Simulation summary

At the r2SCAN level, AgScS2 (C2/m) shows a distance to the next valence band of 0.49 eV.